DFT results

Q: What does r2SCAN on HSE06 geometries give for the gallium-aluminum pair (Ga_Ti–Al_Ti) in rutile titanium(IV) oxide (P4₂/mnm) (charge -1, spin 1/2, about C1 symmetry, nucleus: O with 3 Ti at 1.94 to 1.98 Å, 2.73 Å from the atom with the most spin, mean of 2 alike) (remark: this charge is never the stable one)?
A: The quadrupolar coupling constant χ of oxygen-17 is 1.51 MHz and the Voronoi spin population of the atom is 0.025 electrons.

Task: estimate the r2SCAN on HSE06 geometries result for the silicon-silicon pair (Si_Hf–Si_Hf) in monoclinic hafnium(IV) oxide (P2₁/c) (charge -1, spin 1/2, about C1 symmetry, nucleus: O with 1 Si at 1.67 Å and 2 Hf at 2.12 to 2.19 Å, 1.67 Å from the atom with the most spin) (remark: this charge is never the stable one).
Answer: quadrupolar coupling constant χ of oxygen-17 -3.34 MHz and Voronoi spin population of the atom 0.044 electrons

Task: estimate the r2SCAN on HSE06 geometries result for the yttrium-yttrium pair (Y_Al–Y_Al) in alpha-aluminum(III) oxide (charge -1, spin 1/2, about C1 symmetry, nucleus: O with 3 Al at 1.81 to 2.04 Å and 1 Y at 2.26 Å, 3.09 Å from the atom with the most spin).
Answer: quadrupolar coupling constant χ of oxygen-17 3.54 MHz and Voronoi spin population of the atom 0.057 electrons

Q: What does PBEsol on HSE06 geometries give for the vacancy-niobium pair (V_O–Nb_Zr) in baddeleyite (zirconium(IV) oxide) (charge -2, spin 1/2, on the O site with 4 Zr at a mean 2.21 Å, about C1 symmetry, nucleus: O with 2 Zr at 2.02 to 2.04 Å and 1 Nb at 2.07 Å, 2.07 Å from the atom with the most spin) (remark: the sign means little, as η is near 1)?
A: The quadrupolar coupling constant χ of oxygen-17 is 0.60 MHz.